Formula  Symmetry  Method  Static dielectric constant
Sr2NbVO6  C2/m  r²SCAN+U and HSE06  28.4
Mg2BaSi2O7  C2/c, monoclinic  r²SCAN  9.2